HSE06 ΔSCF on r²SCAN+rVV10 geometries run on clean (-111)-oriented monoclinic ZrO2 surface, surface Zr atom (bonded to 6 O, and to O of the adsorbate; 1.4 Å below the adsorbate-free surface's top heavy atom) beside adsorbed atomic O, surface concentration Γ = 0.75 nm⁻² (remark: its lab check passed, but had no case like this; less sure for a transition metal in a compound) finished: XPS chemical shift of Zr 3d5/2 from the substrate component = 0.27 eV